Computed values

We ran Boltzmann equation in r²SCAN on Y2O3 (space group R-3c) (temperature: 300) and found that its r2SCAN BTE lattice thermal conductivity at room temperature, averaged over x, y and z is 13.36 W m⁻¹ K⁻¹, its lattice thermal conductivity along the least conductive direction at room temperature (r2SCAN) is 12.6 W m⁻¹ K⁻¹, its ratio of maximum to minimum directional lattice thermal conductivity at room temperature from the Boltzmann transport equation with the r2SCAN functional is 1.09, its mean relative phonon linewidth at room temperature (BTE, r2SCAN) is 1.60 % and its proportion of κ_L due to wave-like phonon tunnelling at room temperature (Boltzmann equation, r2SCAN) is 2.00 %. As measured, Y2O3 (cubic, Ia-3) has a thermal conductivity of 14 W/(m K) (polycrystal, 300 K).
When Lu2 O3 (space group R-3c, #167) (temperature: 300) is calculated with Boltzmann equation in r²SCAN, the r2SCAN BTE lattice thermal conductivity at room temperature, averaged over x, y and z is 15.63 W m⁻¹ K⁻¹, the lattice thermal conductivity along the least conductive direction at room temperature (r2SCAN) is 15.2 W m⁻¹ K⁻¹, the ratio of maximum to minimum directional lattice thermal conductivity at room temperature from the Boltzmann transport equation with the r2SCAN functional is 1.04, the mean relative phonon linewidth at room temperature (BTE, r2SCAN) is 1.70 % and the proportion of κ_L due to wave-like phonon tunnelling at room temperature (Boltzmann equation, r2SCAN) is 2.00 %. As measured, Lu2 O3 (bixbyite, Ia-3) has a thermal conductivity of 12.6 W/(m K).
When sulvanite-type Cu3VTe4 (space group P-43m) (temperature: 300) is calculated with Boltzmann equation in r²SCAN, the r2SCAN BTE lattice thermal conductivity at room temperature, averaged over x, y and z is 6.44 W m⁻¹ K⁻¹, the r2SCAN BTE phonon thermal conductivity κ_ph in the direction of poorest heat conduction at room temperature is 6.44 W m⁻¹ K⁻¹, the ratio of maximum to minimum directional lattice thermal conductivity at room temperature from the Boltzmann transport equation with the r2SCAN functional is 1.00, the mean relative phonon linewidth at room temperature (BTE, r2SCAN) is 0.80 % and the proportion of κ_L due to wave-like phonon tunnelling at room temperature (Boltzmann equation, r2SCAN) is 0.79 %.
When Hf2 N4 Zr1 (space group R-3m, #166) (temperature: 300) is calculated with Boltzmann equation in r²SCAN, the r2SCAN BTE lattice thermal conductivity at room temperature, averaged over x, y and z is 6.71 W m⁻¹ K⁻¹, the lattice thermal conductivity along the least conductive direction at room temperature (r2SCAN) is 5.46 W m⁻¹ K⁻¹, the κ_ph anisotropy (most conductive over least conductive direction) at room temperature in r2SCAN is 1.3, the mean relative phonon linewidth at room temperature (r2SCAN) is 3.5 % and the proportion of κ_L due to wave-like phonon tunnelling at room temperature (Boltzmann equation, r2SCAN) is 7.42 %.
When S1 Se1 W1 (space group P-3m1, #164) (temperature: 300) is calculated with Boltzmann equation in r²SCAN+D4, the r2SCAN BTE lattice thermal conductivity at room temperature, averaged over x, y and z is 71.67 W m⁻¹ K⁻¹, the r2SCAN BTE phonon thermal conductivity κ_ph in the direction of poorest heat conduction at room temperature is 0.58 W m⁻¹ K⁻¹, the κ_L,max/κ_L,min (r2SCAN+vdW, 300 K) is 183.4, the mean relative phonon linewidth at room temperature (dispersion-corrected r2SCAN) is 0.2 % and the proportion of κ_L due to wave-like phonon tunnelling at room temperature (Boltzmann equation, r2SCAN) is 0.00 %.
When F3 Mg2 Nb1 O2 (space group Pmn21, #31) (temperature: 300) is calculated with Boltzmann equation in r²SCAN, the r2SCAN BTE lattice thermal conductivity at room temperature, averaged over x, y and z is 14.65 W m⁻¹ K⁻¹, the lattice thermal conductivity along the least conductive direction at room temperature (r2SCAN) is 4.10 W m⁻¹ K⁻¹, the κ_ph anisotropy (most conductive over least conductive direction) at room temperature in r2SCAN is 6, the mean relative phonon linewidth at room temperature (r2SCAN) is 1.0 % and the proportion of κ_L due to wave-like phonon tunnelling at room temperature (Boltzmann equation, r2SCAN) is 2.70 %.
When AlSnPO6 (space group P312) (temperature: 300, grain: 20) is calculated with Boltzmann equation in r²SCAN, the r2SCAN BTE lattice thermal conductivity at room temperature, averaged over x, y and z is 29.77 W m⁻¹ K⁻¹, the r2SCAN BTE phonon thermal conductivity κ_ph in the direction of poorest heat conduction at room temperature is 29.59 W m⁻¹ K⁻¹, the ratio of maximum to minimum directional lattice thermal conductivity at room temperature from the Boltzmann transport equation with the r2SCAN functional is 1.01, the mean relative phonon linewidth at room temperature (BTE, r2SCAN) is 0.63 %, the proportion of κ_L due to wave-like phonon tunnelling at room temperature (Boltzmann equation, r2SCAN) is 0.85 % and the mean phonon thermal conductivity κ_ph at room temperature and 20 nm grain size calculated with the r2SCAN functional is 8.2 W m⁻¹ K⁻¹.
We ran Boltzmann equation in r²SCAN on Mo3 O12 Y2 (space group C2/c, #15) (temperature: 300) and found that its r2SCAN BTE lattice thermal conductivity at room temperature, averaged over x, y and z is 1.31 W m⁻¹ K⁻¹, its r2SCAN BTE phonon thermal conductivity κ_ph in the direction of poorest heat conduction at room temperature is 1.22 W m⁻¹ K⁻¹, its ratio of maximum to minimum directional lattice thermal conductivity at room temperature from the Boltzmann transport equation with the r2SCAN functional is 1.16, its mean relative phonon linewidth at room temperature (r2SCAN) is 4.5 % and its proportion of κ_L due to wave-like phonon tunnelling at room temperature (Boltzmann equation, r2SCAN) is 42.40 %.
We ran Boltzmann equation in r²SCAN on As4 Ba3 K1 V1 (space group P-43n, #218) (temperature: 300) and found that its r2SCAN BTE lattice thermal conductivity at room temperature, averaged over x, y and z is 0.76 W m⁻¹ K⁻¹, its r2SCAN BTE phonon thermal conductivity κ_ph in the direction of poorest heat conduction at room temperature is 0.76 W m⁻¹ K⁻¹, its ratio of maximum to minimum directional lattice thermal conductivity at room temperature from the Boltzmann transport equation with the r2SCAN functional is 1.00, its mean relative phonon linewidth at room temperature (r2SCAN) is 2.3 % and its off-diagonal share of κ_lat at room temperature with the r2SCAN meta-GGA is 28 %.
We ran Boltzmann equation in r²SCAN on K2 O6 Pb1 U1 (space group Fm-3m, #225) (temperature: 300) and found that its r2SCAN BTE lattice thermal conductivity at room temperature, averaged over x, y and z is 4.12 W m⁻¹ K⁻¹, its r2SCAN BTE phonon thermal conductivity κ_ph in the direction of poorest heat conduction at room temperature is 4.12 W m⁻¹ K⁻¹, its ratio of maximum to minimum directional lattice thermal conductivity at room temperature from the Boltzmann transport equation with the r2SCAN functional is 1.00, its mean relative phonon linewidth at room temperature (BTE, r2SCAN) is 4.82 % and its proportion of κ_L due to wave-like phonon tunnelling at room temperature (Boltzmann equation, r2SCAN) is 12.26 %.
When As2 Be3 Li3 P1 (space group P4/nmm, #129) (temperature: 300) is calculated with Boltzmann equation in r²SCAN, the r2SCAN BTE lattice thermal conductivity at room temperature, averaged over x, y and z is 6.51 W m⁻¹ K⁻¹, the lattice thermal conductivity along the least conductive direction at room temperature (r2SCAN) is 2.13 W m⁻¹ K⁻¹, the κ_ph anisotropy (most conductive over least conductive direction) at room temperature in r2SCAN is 4.1, the mean relative phonon linewidth at room temperature (r2SCAN) is 2.7 % and the proportion of κ_L due to wave-like phonon tunnelling at room temperature (Boltzmann equation, r2SCAN) is 5.06 %.
When Ag2MgSiTe4 (space group I-4) (temperature: 300) is calculated with Boltzmann equation in r²SCAN, the r2SCAN BTE lattice thermal conductivity at room temperature, averaged over x, y and z is 0.99 W m⁻¹ K⁻¹, the r2SCAN BTE phonon thermal conductivity κ_ph in the direction of poorest heat conduction at room temperature is 0.98 W m⁻¹ K⁻¹, the ratio of maximum to minimum directional lattice thermal conductivity at room temperature from the Boltzmann transport equation with the r2SCAN functional is 1.02, the mean relative phonon linewidth at room temperature (r2SCAN) is 4.1 % and the proportion of κ_L due to wave-like phonon tunnelling at room temperature (Boltzmann equation, r2SCAN) is 8.65 %.